{"compound": "W", "space_group": "Im3̄m, No. 229", "system": "Cl–vacancy complex, Cl adjacent to 9 W", "method": "r2SCAN+rVV10 on rescaled r2SCAN geometries", "remark": "not checked against measurements", "binding energy Eb between the vacancy and the Cl interstitial (zero-point vibrations omitted, positive if binding is favourable) [eV]": 7.65, "Eb(Cl–vacancy) for interstitial Cl (positive = bound, incl. r²SCAN ZPE) [eV]": 7.70}
{"compound": "c-Si", "system": "As_{Si}-Ge_{Si} complex, charge +1, atom: As with 3 Si at 2.41 to 2.42 Å and 1 Ge at 2.48 Å, part of the defect", "method": "PBEsol ΔSCF on r2SCAN geometries", "remark": "such values missed their lab check; one k-point can split like atoms by about 0.3 eV", "ΔEB(As 3d) relative to As_Si (q = +1) [eV]": -0.05}
{"compound": "dissociation of adsorbed cyclo[CH(SiI₂)CHCHCHCH] into cyclo[CH(SiI)CHCHCHCH]* and I* on Co/Si-terminated CoSi(100)", "method": "harmonic transition-state theory on optB88-vdW//rev-vdW-DF2", "remark": "the same calculation in rev-vdW-DF2 missed its lab check on barriers", "log10 kb (s⁻¹ per site, unit coverages) at 300 °C": 8.8}
{"compound": "gaseous Ir(NMe2)⁺", "system": "doublet, cation of: (dimethylamido)iridium", "method": "r2SCAN-D4//ωB97X-D3(BJ)", "remark": "a ground state's spin is unsure", "quartet–doublet electronic energy gap (EQ − ED) [eV]": 0.15}